Calculated properties

- monoclinic NiCu$_2$Sn$_4$ (C2/m), [001] axis strained uniaxially by -1%: DFT (r2SCAN) DOS within ~0.2 eV of E$_F$ 0.322 states/eV per atom, ΔE vs. the undeformed cell 0.633 meV/atom, applied uniaxial stress (σ > 0 for tension) -1.172 GPa